[r2SCAN meta-GGA] zinc-blende ZnSe [F-43m], (100) surface: surface energy = 0.60 J/m² [measured: ZnSe (F-43m): surface energy = 0.6 J/m² ((110) face, fracture energy, fracture experiments)]
[AMSET without the carriers' screening of phonons (r²SCAN's bands fitted to HSE06's, with spin-orbit coupling)] half-Heusler ScPdBi [F-43m], temperature: 300, bands: hse06, carriers: holes, doping: 19: Seebeck coefficient with 10¹⁹ holes per cm³ at 300 K by AMSET = 248 μV/K, peak power factor with holes at 300 K by AMSET = 41.7 μW/(cm K²), peak power factor with holes at 300 K by AMSET along the best axis = 41.7 μW/(cm K²), ratio of the best axis's peak power factor with holes at 300 K by AMSET to the worst axis's at that doping = 1.0, peak figure of merit with holes at 300 K for an assumed lattice = 0.74
[r2SCAN meta-GGA] Ag2Zn3ThTe2O12 [I41/acd], (101) surface (remark: perhaps lowered by a distortion): surface energy = 0.97 J/m²
[r²SCAN+rVV10] NaAlTe2 [I-42d]: volume = 33.1 Å³ per atom
[r2SCAN meta-GGA] yttrium metaborate (YB3O6) [R3], temperature: 300: lattice thermal conductivity in its best direction at 300 K by the Boltzmann equation in r2SCAN = 8.68 W/(m K), mean lattice thermal conductivity with one isotope of each element at 300 K by the Boltzmann equation in r2SCAN = 8.42 W/(m K), share of the heat-carrying phonons' scattering that is by four-phonon collisions at 300 K by the Boltzmann equation in r2SCAN = 6.0 %, free path beyond which half of the heat is carried at 300 K by the Boltzmann equation in r2SCAN = 19.9 nm, lattice thermal conductivity along a at 300 K by the Boltzmann equation in r2SCAN = 8.12 W/(m K), lattice thermal conductivity along b at 300 K by the Boltzmann equation in r2SCAN = 8.12 W/(m K)
[anisotropic Eliashberg theory in r²SCAN] ZrNb2O [P4/nmm], spin-orbit: if heavy: superconducting temperature by anisotropic Eliashberg theory in r2SCAN, with any correction for spin-orbit coupling = 19.3 K
[r2SCAN meta-GGA] lead aluminate (PbAl2O4) [Ama2]: electronic permittivity by r2SCAN = 3.54
[DFT (PBEsol)] TiV3B4 [Pmm2]: formation energy = -0.90 eV per atom
[r2SCAN meta-GGA] triclinic magnesium pyroborate: lattice thermal conductivity in its best direction at 300 K by the Boltzmann equation in r2SCAN = 13.31 W/(m K)
[r²SCAN, for the best-conducting or the mean polarisation] Y9Sn4S10 [Cmmm] (remark: above a zero of ε1 at 1.39 eV that is too damped to count): energy of the lowest plasmon for the best-conducting or the mean polarisation = 17.11 eV
[r²SCAN+rVV10] Cs2TlAs7 [P212121], (011) surface: surface energy = 0.24 J/m²
[HSE06+D3] Li2HgSiTe4 [I-42m]: net magnetic moment = 0.00 μB per atom
[HSE06 hybrid DFT] copper(I) aluminate (CuAlO2) [I-4m2]: computed least direct gap = 4.45 eV
[r2SCAN meta-GGA] Sc4N3 [R-3m]: density = 3.92 g/cm³, energy above competing phases = 20 meV/atom, cohesive energy = 6.22 eV/atom, states at Fermi level = 0.40 per eV per atom
[Boltzmann equation in r²SCAN+rVV10] Tb4CoFeAlCrO12 [P-1], temperature: 300 (remark: without scattering by spins): mean lattice thermal conductivity in r2SCAN with dispersion forces at 300 K = 7.9 W/(m K), lattice thermal conductivity in its worst direction at 300 K by the Boltzmann equation in r2SCAN = 7.49 W/(m K), ratio of the best direction's lattice thermal conductivity to the worst's at 300 K by the Boltzmann equation in r2SCAN = 1.11
[the bands' velocities (r²SCAN, with PBEsol's spin-orbit correction)] ordered TaNb2Ga0.5Al1.5 [Amm2], spin-orbit: if heavy: plasma energy in r2SCAN = 3.49 eV
[r²SCAN+U] Ba2NiTeO6 [R-3m]: density = 6.61 g/cm³, energy above competing phases = -36 meV/atom
[r2SCAN meta-GGA] orthorhombic beryllium silicon nitride: lattice thermal conductivity along a at 300 K by the Boltzmann equation in r2SCAN = 150.03 W/(m K), lattice thermal conductivity along b at 300 K by the Boltzmann equation in r2SCAN = 144.67 W/(m K), lattice thermal conductivity along c at 300 K by the Boltzmann equation in r2SCAN = 152.62 W/(m K), free path beyond which half of the heat is carried at 300 K by the Boltzmann equation in r2SCAN = 204.8 nm, mean lattice thermal conductivity with one isotope of each element at 300 K by the Boltzmann equation in r2SCAN = 154.77 W/(m K), share of the heat-carrying phonons' scattering that is by four-phonon collisions at 300 K by the Boltzmann equation in r2SCAN = 1.8 %
[r2SCAN meta-GGA] CuCrO2 [R-3m]: density = 5.66 g/cm³, energy above competing phases = -47 meV/atom, cohesive energy = 5.03 eV/atom
[r2SCAN meta-GGA] Al2VO5 [C2/c] (remark: without LO-TO splitting): highest zone-center phonon frequency = 816 cm⁻¹
[r2SCAN meta-GGA] LiPtIn2 [Fm-3m]: formation energy = -0.59 eV per atom
[r2SCAN meta-GGA] Pb3Bi4O9 [R3], (10-10) surface (remark: perhaps lowered by a distortion): surface energy = 0.22 J/m²
[r²SCAN+rVV10] GaVO4 [R-3]: net magnetic moment = 0.00 μB per atom
[r2SCAN meta-GGA] CaTi2NbIn2 [P4/mmm]: density = 5.95 g/cm³, energy above competing phases = 31 meV/atom, cohesive energy = 4.07 eV/atom, states at Fermi level = 0.71 per eV per atom
[r²SCAN+rVV10] (OF2)(SF6) [Cm]: computed band gap = 4.09 eV
[an optimally tuned hybrid (PBE-based)] CuGa2F7 [C2/c]: tuned share of exact exchange at short range = 41.2 %, spread of the Wannier function that it's tuned on = 1.06 Å²
[r²SCAN+rVV10] ordered ZnTe0.5Se0.5 [R3m]: bulk modulus = 59 GPa
[r²SCAN+U] copper(I) vanadate (Cu3VO4) [C2]: volume = 11.7 Å³ per atom
[r2SCAN meta-GGA] VB2O4 [C2/c]: formation energy = -2.50 eV per atom
[r²SCAN+U] Mn5Ti3Ge2O20 [P2/m]: bulk modulus = 244 GPa
[r²SCAN+rVV10] KW2SbO8 [P1]: net magnetic moment = 0.00 μB per atom
[r²SCAN+rVV10] Ca2(O2)F2 [C2/m]: density = 3.18 g/cm³, energy above competing phases = 112 meV/atom, cohesive energy = 5.13 eV/atom